Ba2Pt2Zn (R-3m), in the unit cell of Ba2Rh2Zn / r2SCAN / minimum optical phonon frequency ω_min at the Γ point (imaginary modes negative) 44.55 cm⁻¹
Ca2SSe (R-3m), uniaxial [0001] strain of -0.75% / LDA / V/N 23 Å^3/atom
HfRhSi2 (Pmn21) / r2SCAN+rVV10 / heat of formation -0.8 eV atom⁻¹
Mg5S3Se2 (Cm), +2.4% biaxial (001) strain at constant perpendicular cell length / LDA / strain energy per atom 10.01 meV per atom / mean biaxial stress (tension positive) 2.781 GPa